Formula  Space group  Case  Theory  Result
ordered Mg0.2Cd0.8S  I-4, #82  -  r2SCAN+rVV10  total magnetic moment per atom 0.0 Bohr magnetons per atom
Na23AuSi12O36  P1, #1  -  HSE06  calculated fundamental gap including spin–orbit effects 4.70 eV; formation energy ΔEcp relative to the most competing phases 15 meV atom⁻¹
PtIn16Sb15  I-4m2, #119  -  r²SCAN  total magnetic moment per atom 0.0 Bohr magnetons per atom
WNiB  C2/m, #12  -  r²SCAN  volume 10 Å³ per atom
HfFe2Si2  I4/mmm, #139  -  r²SCAN  formation enthalpy -0.5 eV/atom
Pd16Se7  I-43m, #217  (110) slab  the study of adsorption in HSE06 (starting from r2SCAN's structures)  E_ads(C) from HSE06 3.08 eV
BaScPt3  P-3m1  -  r2SCAN+rVV10  theoretical density 12.10 g/cc; formation energy ΔEcp relative to the most competing phases 170 meV atom⁻¹; cohesive energy per atom 5.86 eV/atom; total density of states (TDOS) at EF 0.62 per eV per atom
Ni2AlSi  P2_1, #4  -  r²SCAN  theoretical density 6.25 g/cc; formation energy ΔEcp relative to the most competing phases 12 meV atom⁻¹; cohesive energy per atom 4.96 eV/atom; total density of states (TDOS) at EF 0.36 per eV per atom